AlPt2Ti (space group P4/mmm); PBEsol; DOS within ~0.2 eV of E_F: 0.650 states/eV per atom; average Fermi velocity: 3.746 10⁵ m/s; Voigt–Reuss–Hill shear modulus: 81.10 GPa; Hill Young's modulus E_H: 215.8 GPa; elastic stiffness coefficient c11: 300.8 GPa; elastic stiffness coefficient c12: 141.0 GPa
W2VS5Te (space group P3m1), on the lattice of W2ZrS5Te; SCAN+rVV10; DOS within ~0.2 eV of E_F: 0.094 states/eV per atom; near-E_F spin polarization: 57.21 %; largest atomic spin magnetic moment: 1.181 Bohr magnetons
Mo2WTaC4 (space group P3m1); PBEsol; DOS within ~0.2 eV of E_F: 0.343 states/eV per atom
AlSrBa2O (space group P4/mmm), lattice parameters set to Ba2SrInO values; HSE06; DOS within ~0.2 eV of E_F: 0.528 states/eV per atom; Voigt–Reuss–Hill shear modulus: 20.88 GPa; Hill Young's modulus E_H: 51.33 GPa; elastic stiffness coefficient c11: 51.70 GPa; elastic stiffness coefficient c12: 10.28 GPa; elastic stiffness coefficient c13: 27.28 GPa
VMo7 (space group P4/mmm); LDA; DOS within ~0.2 eV of E_F: 0.565 states/eV per atom
Ga2SSe2 (space group P-3m1); LDA; DOS within ~0.2 eV of E_F: 0.397 states/eV per atom; Voigt–Reuss–Hill shear modulus: 15.78 GPa; Hill Young's modulus E_H: 42.02 GPa; elastic stiffness coefficient c11: 108.8 GPa; elastic stiffness coefficient c12: 45.86 GPa; elastic stiffness coefficient c13: 23.85 GPa
ZnNi2Sc (space group P4/mmm), lattice parameters set to TiNi2Zn values; r²SCAN; DOS within ~0.2 eV of E_F: 0.465 states/eV per atom; average Fermi velocity: 4.601 10⁵ m/s; Voigt–Reuss–Hill shear modulus: 49.10 GPa; Hill Young's modulus E_H: 135.5 GPa; elastic stiffness coefficient c11: 208.1 GPa; elastic stiffness coefficient c12: 189.1 GPa
Ga6PdBa (space group P4/mmm), (001) in-plane biaxial strain of +1%; MS2 (remark: doubtful); DOS within ~0.2 eV of E_F: 0.365 states/eV per atom
Mn3Sn (space group Fm-3m), -1.5% uniaxial strain along [001]; HSE06 (remark: not the ground state); DOS within ~0.2 eV of E_F: 0.546 states/eV per atom; near-E_F spin polarization: -69.03 %; largest atomic spin magnetic moment: 4.315 Bohr magnetons [experiment: unstrained Mn3Sn (phase not stated): ordered moment 3 μB (for Mn, approximate, non-collinear 120 degree order)]
AlV2N (space group P6_3/mmc), lattice parameters set to Ti2AlN values; AM05; DOS within ~0.2 eV of E_F: 0.853 states/eV per atom
Sn2NbS5Se (space group P3m1), -1.5% [11-20] uniaxial strain; TM; DOS within ~0.2 eV of E_F: 0.265 states/eV per atom
ZnNiPtTi (space group I-4m2); LAK; DOS within ~0.2 eV of E_F: 0.346 states/eV per atom; average Fermi velocity: 2.120 10⁵ m/s
Bi5InSr2 (space group Cmmm); PBEsol; DOS within ~0.2 eV of E_F: 0.641 states/eV per atom; total-energy difference E − E_I4/mmm: 6.50 meV per atom
Cu2MnTeO6 (space group R3), (0001) biaxial strain, ε_∥ = +1.5%, ε_⊥ = 0; PBEsol (remark: doubtful); DOS within ~0.2 eV of E_F: 0.401 states/eV per atom; near-E_F spin polarization: 60.32 %; largest atomic spin magnetic moment: 2.574 Bohr magnetons; E_strain: 1.664 meV per atom; direction-averaged in-plane stress σ_ip (positive for tension): 3.327 GPa
BaNiBr6 (space group R-3m); WC; DOS within ~0.2 eV of E_F: 0.390 states/eV per atom
CuNiY (space group Pmma), (100) in-plane biaxial strain of +2%; PBEsol; DOS within ~0.2 eV of E_F: 0.621 states/eV per atom; E_strain: 3.048 meV per atom; direction-averaged in-plane stress σ_ip (positive for tension): 1.637 GPa